near-interface H interstitial in Al<sub>2</sub>O<sub>3</sub>/Si(001), 0.0 Å into the amorphous Al2O3 from interface 2, the lower (001) face of Si against Al2O3, bonded to 1 Si at charge +1, bonded to 1 Si at charge -1, Fermi level at the VBM of Si, against H2 molecules; HISS (remark: one site in one model; not checked against measurements); defect formation energy in charge state +1: 0.12 eV; defect formation energy in charge state -1: 0.92 eV
Ni<sub>2</sub>Si (dinickel silicide) (space group Pnma, orthorhombic), neutral nickel-site vacancy; r2SCAN (remark: not checked against measurements); E<sub>f</sub> (bulk Ni reference): 1.15 eV
NH<sub>2</sub>NH adsorbed on Mo(321) already carrying 6.3 I adatoms per square nanometre, supercell area of 1.11 nm²; rev-vdW-DF2 (remark: this method missed its lab check on clean surfaces); formation energy referenced to gas-phase NH<sub>3</sub> and H<sub>2</sub>: 0.32 eV; change in adsorption energy relative to the clean surface (positive = weaker binding): 0.67 eV
Me-amd adsorbed on Ru(10-15) precovered with 13.3 O per nm², 1.35 nm² cell, Me-amd: N,N'-dimethylacetamidinate; optB88-vdW//rev-vdW-DF2 (remark: the same calculation in rev-vdW-DF2 missed its lab check on clean surfaces; the layer rearranges into a higher form than its reference, and a lower one may exist; the search may have missed a lower arrangement of the layer); formation energy referenced to gas-phase CH<sub>4</sub>, NH<sub>3</sub> and H<sub>2</sub>: 2.84 eV; change in adsorption energy relative to the clean surface (positive = weaker binding): 1.02 eV
interstitial H near the interface of SiO2 on Si(110), 4.4 Å into the amorphous SiO2 from interface 1, bonded to 1 O at charge +1, bonded to 1 Si at charge -1, Fermi level at the VBM of Si, against H2 molecules; HSE06 (remark: one site in one model; its depth differs with its charge; not checked against measurements); defect formation energy in charge state +1: 0.73 eV
SiH<sub>2</sub>CH<sub>3</sub>* on Mo<sub>3</sub>Si(110) (Si-terminated) with 17.7 Mo per nm² pre-adsorbed, supercell area of 1.35 nm²; RPBE//rev-vdW-DF2 (remark: the same calculation in rev-vdW-DF2 missed its lab check on clean surfaces; an adsorbed state may be short-lived); formation energy referenced to gas-phase CH<sub>4</sub>, SiH<sub>4</sub> and H<sub>2</sub>: -1.08 eV; change in adsorption energy relative to the clean surface (positive = weaker binding): -0.67 eV
interstitial O near the interfaces of Hf<sub>0.5</sub>Zr<sub>0.5</sub>O<sub>2</sub> on an interfacial SiO<sub>2</sub> layer on Si(001), 0.1 Å into the Si from interface 4, the lower (001) face of Si against SiO2, bonded to 2 Si at charge 0, bonded to 2 Si at charge -2, Fermi level at the VBM of Si, against O2 molecules; HISS (remark: one site in one model; the defect moves or rebonds away from this site; not converged with the cell's size; not checked against measurements); defect formation energy in charge state -1: -2.06 eV
Cl on O's site in amorphous In-Ga oxide (In:Ga = 1:5), at an O site originally bonded to Ga at 1.83 Å, Ga at 1.95 Å, Ga at 1.95 Å, Fermi level at the conduction band minimum, against ½Cl2 and ½O2; HSE06 (remark: a learned potential made the glass; not checked against measurements; one site in one model; includes a lasting rearrangement of the glass); formation energy in charge state +1: 2.04 eV
SiH3SiH2 adsorbed on Co/Si-terminated CoSi(100) precovered with 4.3 PF3 per nm², 1.17 nm² cell; RPBE//rev-vdW-DF2 (remark: the same calculation in rev-vdW-DF2 missed its lab check on clean surfaces); formation energy referenced to gas-phase SiH<sub>4</sub> and H<sub>2</sub>: 0.49 eV; change in adsorption energy relative to the clean surface (positive = weaker binding): 1.99 eV
V_Si near the polar-face nitrided SiO<sub>2</sub>–4H-SiC interface, 3.8 Å into the 4H-SiC from interface 2, the C face, (000-1), of 4H-SiC against nitrided SiO2, at a site bonded to 4 C, Fermi level at the VBM of 4H-SiC, against Si; HSE06 (remark: one site in one model; not checked against measurements); defect formation energy in charge state -1: 9.38 eV; defect formation energy in charge state -2: 11.81 eV; defect formation energy in charge state -3: 14.64 eV; defect formation energy in charge state -4: 18.06 eV
Zr(CH3O)(MeCp)2(CH2) adsorbed on Al-terminated D023-ZrAl3(110); r²SCAN+rVV10//rev-vdW-DF2 (remark: the same calculation in rev-vdW-DF2 missed its lab check); formation energy relative to Zr(s), CH<sub>4</sub>(g), H<sub>2</sub>O(g) and H<sub>2</sub>(g): 10.83 eV
V_O near the a-La<sub>2</sub>O<sub>3</sub>/a-HfO<sub>2</sub> interface, a-HfO<sub>2</sub> side, 0.5 Å from interface 1, local coordination 2 Hf + 2 La, Fermi level at the valence band maximum of a-La<sub>2</sub>O<sub>3</sub>, O<sub>2</sub> molecule reference; HISS (remark: one site in one model; a lower structure may be missing; not checked against measurements); defect formation energy in charge state +2: -1.66 eV
HCOO adsorbate on Ir(111) precovered with ethylcyclopentadienyl at an areal density of 1.2 nm⁻², supercell area of 1.61 nm²; RPBE//rev-vdW-DF2 (remark: the same calculation in rev-vdW-DF2 missed its lab check on clean surfaces); formation energy referenced to gas-phase H<sub>2</sub>O, CH<sub>4</sub> and H<sub>2</sub>: 2.13 eV
CH<sub>2</sub>C(CH)O adsorbed on the Al/Ru-terminated RuAl(110) surface; rev-vdW-DF2 (remark: this method missed its lab check); formation energy referenced to gas-phase CH<sub>4</sub>, H<sub>2</sub>O and H<sub>2</sub>: 2.58 eV
Cl_O in amorphous In-Ga-Zn-O (In:Ga:Zn = 1:1:2), E<sub>F</sub> at CBM, vs. ½Cl<sub>2</sub> and ½O<sub>2</sub>, original O-site coordination: 1 Ga (1.88 Å) + 3 Zn (2.02, 2.07, 2.08 Å); HSE06 (remark: a learned potential made the glass; not checked against measurements; one site in one model; may include the glass's own relaxation); formation energy in charge state +1: 1.47 eV
interstitial H near the interface of Si<sub>3</sub>N<sub>4</sub> on the polar faces of Al<sub>0.25</sub>Ga<sub>0.75</sub>N, 5.7 Å into the amorphous Si3N4 from interface 2, the N face, (000-1), of Al0.25Ga0.75N against Si3N4, bonded to 1 N at charge +1, bonded to 1 Si at charge -1, Fermi level at the VBM of Al0.25Ga0.75N, against H2 molecules; r2SCAN (remark: one site in one model; its rebonding leaves an atom further out short of a bond; the H stays a proton, with its electrons on the stack's own atoms; not checked against measurements); defect formation energy in charge state 0: 2.13 eV
Ti(CH<sub>3</sub>)<sub>2</sub> adsorbed on the Si/Ti-terminated Ti<sub>5</sub>Si<sub>3</sub>(0001) surface; r²SCAN+rVV10//rev-vdW-DF2 (remark: the same calculation in rev-vdW-DF2 missed its lab check; run without spin, with rev-vdW-DF2's change with spin added; the program warned about an electronic state); formation energy relative to Ti(s), CH<sub>4</sub>(g) and H<sub>2</sub>(g): -0.47 eV
Hf(HCl)CpNCl adsorbed on Hf/N-terminated HfN(100); rev-vdW-DF2 (remark: this method missed its lab check; some starts fell apart, so it may be short-lived); formation energy referenced to solid Hf and gas-phase CH<sub>4</sub>, HCl, NH<sub>3</sub> and H<sub>2</sub>: 0.95 eV
O vacancy close to the Ge(001)/HfO<sub>2</sub> interface, 0.2 Å into the amorphous HfO2 from interface 2, the lower (001) face of Ge against HfO2, at a site bonded to 2 Ge + 1 Hf, Fermi level at the VBM of Ge, against O2 molecules; HSE06 (remark: one site in one model; includes a wider rearrangement of the stack; the carrier is trapped on other atoms nearby; not checked against measurements); defect formation energy in charge state +1: 3.24 eV
CH3CCCCH2 adsorbed on Al/Rh-terminated RhAl(110) precovered with 15.8 Al per nm², 1.01 nm² cell; RPBE//rev-vdW-DF2 (remark: the same calculation in rev-vdW-DF2 missed its lab check on clean surfaces; the surface itself rearranges); formation energy referenced to gas-phase CH<sub>4</sub> and H<sub>2</sub>: 7.09 eV; change in adsorption energy relative to the clean surface (positive = weaker binding): -0.18 eV
SiCl3 adsorbed on Si-terminated NiSi2(111) precovered with 13.0 Si per nm², 1.15 nm² cell; RPBE//rev-vdW-DF2 (remark: the same calculation in rev-vdW-DF2 missed its lab check on clean surfaces; the surface itself rearranges); formation energy referenced to gas-phase HCl, SiH<sub>4</sub> and H<sub>2</sub>: -2.56 eV; change in adsorption energy relative to the clean surface (positive = weaker binding): -0.25 eV
fluorine substituting for oxygen in amorphous indium zinc oxide with In:Zn = 2:1, in place of an O atom that had three In neighbors at 2.05, 2.11 and 2.13 Å, Fermi level at the bottom of the conduction band, with 1/2 F<sub>2</sub> and 1/2 O<sub>2</sub> as references; DD-PBE0 (remark: a learned potential made the glass; not checked against measurements; one site in one model; includes a lasting rearrangement of the glass); formation energy in charge state +1: -1.05 eV
interstitial oxygen near the interface between amorphous Al<sub>2</sub>O<sub>3</sub> and the underlying amorphous SiO<sub>2</sub>, 5.6 Å into the amorphous SiO2 from interface 1, bonded to 1 O + 1 Si at charge +1, bonded to 2 Si at charge -2, Fermi level at the VBM of amorphous Al2O3, against O2 molecules; HISS (remark: one site in one model; not checked against measurements); defect formation energy in charge state -2: 8.48 eV
In replacing Hf near the interface of an amorphous HfO<sub>2</sub> layer on amorphous In<sub>3</sub>GaZn<sub>2</sub>O<sub>8</sub>, 1.2 Å inside a-HfO<sub>2</sub> from interface #1, 6 oxygen neighbours, Fermi level at the amorphous In<sub>3</sub>GaZn<sub>2</sub>O<sub>8</sub> VBM, relative to bulk tetragonal In and hcp Hf; HISS (remark: one site in one model; a hybrid's energy for a metal is a doubtful reference; not checked against measurements); defect formation energy in charge state 0: 8.43 eV; defect formation energy in charge state -1: 8.68 eV
V_O near the a-La<sub>2</sub>O<sub>3</sub>/a-SiO<sub>2</sub> interface, distance to interface 2 = 0.8 Å, in a-La<sub>2</sub>O<sub>3</sub>, neighbors 3 × La, 1 × Si, E<sub>F</sub> − E<sub>VBM</sub>(a-La<sub>2</sub>O<sub>3</sub>) = 0, μ from the O<sub>2</sub> molecule; HISS (remark: one site in one model; the defect moves or rebonds away from this site; not converged with the cell's size; not checked against measurements); defect formation energy in charge state +1: 3.36 eV
interstitial O near the interfaces of HfO<sub>2</sub> on an interfacial SiO<sub>2</sub> layer on Si(110), 0.0 Å into the amorphous SiO2 from interface 1, the upper (110) face of Si against SiO2, bonded to 2 Si at charge +2, bonded to 2 Si at charge 0, Fermi level at the VBM of Si, against O2 molecules; r2SCAN (remark: one site in one model; not checked against measurements); defect formation energy in charge state 0: -4.22 eV
CH<sub>3</sub>CNCH<sub>2</sub> on the (101) face of Al/Cu-terminated θ-CuAl<sub>2</sub>; r²SCAN+rVV10//rev-vdW-DF2 (remark: the same calculation in rev-vdW-DF2 missed its lab check); formation energy referenced to gas-phase CH<sub>4</sub>, NH<sub>3</sub> and H<sub>2</sub>: 3.46 eV
CH3N(CH3)CH2CHNCH adsorbed on Al-terminated NiAl(100); RPBE//rev-vdW-DF2 (remark: the same calculation in rev-vdW-DF2 missed its lab check); formation energy referenced to gas-phase CH<sub>4</sub>, NH<sub>3</sub> and H<sub>2</sub>: 6.02 eV
N replacing O near the interface of an amorphous HfO<sub>2</sub> layer on amorphous InGaZn<sub>4</sub>O<sub>7</sub>, 4.0 Å into the amorphous InGaZn4O7 from interface 2, at a site bonded to 1 Ga + 2 Zn, Fermi level at the VBM of amorphous InGaZn4O7, against N2 molecules and O2 molecules; HSE06 (remark: one site in one model; includes a wider rearrangement of the stack; not converged with the cell's size; not checked against measurements); defect formation energy in charge state +4: -2.43 eV
Al(acac)I adsorbed on Al-terminated Ni2Al3(10-11), acac: acetylacetonate; r²SCAN+rVV10//rev-vdW-DF2 (remark: the same calculation in rev-vdW-DF2 missed its lab check); formation energy referenced to solid Al and gas-phase CH<sub>4</sub>, H<sub>2</sub>O, HI and H<sub>2</sub>: 0.48 eV
As vacancy near the interface of Al<sub>2</sub>O<sub>3</sub> on As-terminated GaAs(001), 0.7 Å into the GaAs from interface 1, the upper As-terminated (001) face of GaAs against Al2O3, at a site bonded to 2 Al + 2 Ga, Fermi level at the VBM of GaAs, against grey As; HISS (remark: one site in one model; the defect moves or rebonds away from this site; includes a wider rearrangement of the stack; not checked against measurements); defect formation energy in charge state +1: 3.01 eV; defect formation energy in charge state 0: 3.20 eV
interstitial hydrogen near the interface between amorphous Y<sub>2</sub>O<sub>3</sub> and the underlying amorphous SiO<sub>2</sub>, 5.6 Å into the amorphous Y2O3 from interface 2, bonded to 1 O + 1 Y at charge +1, bonded to 4 Y at charge -2, Fermi level at the VBM of amorphous Y2O3, against H2 molecules; HSE06 (remark: one site in one model; its depth differs with its charge; not checked against measurements); defect formation energy in charge state -1: 2.88 eV; defect formation energy in charge state -2: 8.28 eV